Within PBE0-D3(BJ)//ωB97X-D3(BJ), the gas-phase ligand exchange SiH3N(CH3)2 + AlH(CH3)2 → SiH4 + Al(N(CH3)2)(CH3)2 (remark: not checked against measurements) is found to have a ΔHr(T = 298 K) of -51.9 kJ/mol.